Calculated properties

HISS predicts that a sheet of ZrSnS2Se2 [Pmn21] (N = 2 layers) has a calculated smallest direct gap of 1.686 eV.

DFT-PBEsol gives a gold atom occupying a manganese lattice site (Au(Mn)) in manganese mononitride [I4/mmm] (1-in-16 replacement) a lattice constant a of 2.938 Å, a lattice constant c of 4.078 Å, a mean distance from the doped site to its 6 nearest neighbours of 2.208 Å and a change in volume per atom of 3.403 %.

DFT (LDA) gives a neutral oxygen interstitial defect (O(i)) in WCr4 [I4/m] (25-atom supercell) a density of states within about 0.4 eV of the Fermi level of 0.918 states/eV per atom.

LAK predicts that Hf2TaMoNb2 [Imma] has a density of states within about 0.4 eV of the Fermi level of 1.182 states/eV per atom.

EAM (force field) gives FeCo2Ni4 [R3m] a shear modulus (Hill average) of 68.58 GPa, a Young's modulus (Hill average) of 181.1 GPa, an elastic constant C11 of 294.3 GPa, an elastic constant C12 of 119.9 GPa, an elastic constant C13 of 91.00 GPa and an elastic constant C33 of 316.8 GPa.

DFT-r2SCAN predicts that a neutral gold antisite on the silver site (Au(Ag)) in CaAu10Ag2 [P-1] (26-atom cell, chemical potentials of the pure elements) has a formation energy of -0.06 eV.

DFT-HSE06 predicts that a (11-20)-oriented surface of ordered Cd0.25Hg0.75Te [R3m] (6.9 Å thick) has an ionization energy of 5.40 eV.

SOGGA11 predicts that a neutral boron interstitial defect (B(i)) in HfPdZn4 [P6/mmm] (36-atom cell, chemical potentials of the pure elements) (remark: doubtful: it includes the strain energy of another functional's geometry) has a formation energy of 1.32 eV.

HSE12s predicts that the (001) surface of Ba2Si [Pnma] (19.9 Å film) has a calculated band gap of 0.19 eV.

DFT-PBEsol predicts that the (010) surface of Co2V2O7 [C2/m] (12.7 Å film) has a density of states within about 0.2 eV of the Fermi level of 0.662 states/eV per atom, a spin polarisation near the Fermi level of -99.92 % and a largest spin moment on one atom of 2.445 μB.

WC predicts that LaY5SbAs5 [P1] has a density of states within about 0.4 eV of the Fermi level of 0.146 states/eV per atom.

PET-OMat-S (machine-learned potential) predicts that a neutral rhodium vacancy (V(Rh)) in FeRhNi2 [P4/mmm] (32-atom cell, chemical potentials of the pure elements) has a formation energy of 1.68 eV.

DFT-HSE06 predicts that Ca5Ir3O12 [P-62m] has a volume of 12.1 Å³ per atom.

HSEsol gives Fe substituting for Pt in a sheet of PtS2 (25% Fe) a work function of 6.31 eV.

HISS gives a (11-20)-oriented surface of LiRaFeF6 [P312] (8.0 Å thick) an ionization energy of 9.50 eV.

DFT-r2SCAN predicts that an antimony atom occupying a selenium lattice site (Sb(Se)) (site 4 of 7) in ordered Hf0.4Zr0.6Se1.4Te0.6 [P1] (1-in-14 replacement) (remark: doubtful: it includes the strain energy of another functional's geometry) has a substitution energy of 2.56 eV.

SCAN gives ruthenium dioxide [P42/mnm] a density of states within about 0.4 eV of the Fermi level of 0.587 states/eV per atom.

DFT-PBEsol gives Ba2MgSn6 [P-3m1] an elastic constant C44 of 19.90 GPa, a Poisson's ratio (Hill average) of 0.321, a longitudinal speed of sound in a polycrystal of 3.202 km/s, a transverse speed of sound in a polycrystal of 1.645 km/s and an elastic Debye temperature of 178.1 K.

DFT (LDA) gives BaAl2Po4 [I422] a formation energy of -0.63 eV per atom.

MACE-MPA-0 (machine-learned potential) predicts that a (10-10)-oriented surface of Cu2SnBi [P-3m1] (3.7 Å thick) has a surface energy of 0.43 J/m².

GW (G₀W₀@r2SCAN) predicts that the (100) surface of KLi2SbSe4 [I-42m] (3.5 Å film) has a calculated band gap of 5.15 eV.

MACE-MPA-0 (machine-learned potential) gives Ti5TaCo4 [P4/mmm] a formation energy of -0.31 eV per atom.

DFT-PBEsol predicts that HfCoNiIn [F-43m] has a density of states within about 0.4 eV of the Fermi level of 0.814 states/eV per atom, a spin polarisation near the Fermi level of -6.01 % and a largest spin moment on one atom of 0.307 μB.

DFT-r2SCAN predicts that a (100)-oriented surface of perovskite calcium stannate (5.7 Å thick) has a calculated smallest direct gap of 2.527 eV.